DFT results

Crystal; Symmetry; System; Method; Result; experiment
Li₂BeB₂O₅; No. 5; -; HSE06; "calculated least direct gap 9.17 eV; density 2.94 g/cm³"; -
NpTc₂; No. 166; -; r²SCAN; net moment 0.95 μB per atom; -
Cr₂F₅; No. 2; -; PBE; net moment 0.00 μB per atom; -
ε-CoSi; -; nonmagnetic calculation; r²SCAN; "density 6.86 g/cm³; cohesive energy 5.18 eV/atom; states at Fermi level 0.14 per eV per atom"; CoSi (B20, P213): density = 6.5 g/cm³